Computed values

| Crystal | Symmetry | Case | Method | Remark | Cell spin magnetic moment [μB] | Maximum site-projected spin moment [μB] |
|---|---|---|---|---|---|---|
| Sn2Zn2NAs3 | C2 | Si-on-As substitution (SiAs) (site 1 of 2), 1 out of 12 | DFT-LDA | doubtful: the moment doesn't fit the electron count, so bands are partly filled on this k-mesh | 0.874 | 0.340 |
| AlGa2InP4 | I-4 | neutral vacant Al site (VAl), periodic cell with 40 atoms | GAM | - | 3.002 | 0.282 |